First-principles data

When the reaction Si2H6* → SiH3SiH2* + H* on Rh(111) precovered with 6.0 Cl per nm² (1.01 nm² cell) is calculated with optB88-vdW//rev-vdW-DF2 (remark: the same calculation in rev-vdW-DF2 missed its lab check on clean surfaces' barriers; it may split as it lands; the saddle has no imaginary mode on a rigid slab; the saddle is mainly another motion than the bond's breaking), the forward activation barrier from the adsorbed reactant is 0.02 eV.